| crystal | symmetry | method | atomic volume [Å³/atom] |
|---|---|---|---|
| ScSiS3 | P-31m | r2SCAN | 22.4 |